DFT results

Calculations on SrCa2Zn2 (P4/mbm) with LDA yield a density of states within about 0.4 eV of the Fermi level of 0.806 states/eV per atom.
Calculations on δ′-NbN (P63/mmc) with HSE06 yield a density of states within about 0.4 eV of the Fermi level of 0.147 states/eV per atom.